Computed values

## SrPb2As2 in R-3m
r2SCAN+rVV10 results
distance between the nearest lead and arsenic atoms: 2.86 Å
distance between the nearest strontium and arsenic atoms: 3.14 Å

## cubic Sc2O3 in Ia-3
DFT-r2SCAN results
distance between the nearest scandium and oxygen atoms: 2.08 Å

## Bi2FeO6 in P42/mnm
r2SCAN+U results
distance between the nearest iron and oxygen atoms: 2.04 Å
distance between the nearest bismuth and oxygen atoms: 2.15 Å

## UCo2P2 in P4/nmm
DFT-r2SCAN results
distance between the nearest cobalt and phosphorus atoms: 2.21 Å
distance between the nearest uranium and cobalt atoms: 2.96 Å

## BaSr2Zn2Ga2 in R-3m
r2SCAN+rVV10 results
distance between the nearest zinc and gallium atoms: 2.57 Å
distance between the nearest strontium and gallium atoms: 3.28 Å
distance between the nearest barium and zinc atoms: 3.57 Å

## Tl3YS3 in P21/m
r2SCAN+rVV10 results
distance between the nearest yttrium and sulfur atoms: 2.72 Å
distance between the nearest thallium and sulfur atoms: 2.90 Å

## V5W3O20 in P1
r2SCAN+U results
distance between the nearest vanadium and oxygen atoms: 1.59 Å
distance between the nearest tungsten and oxygen atoms: 1.75 Å

## MgZn3Se4 in I-42m
DFT-r2SCAN results
distance between the nearest zinc and selenium atoms: 2.45 Å
distance between the nearest magnesium and selenium atoms: 2.56 Å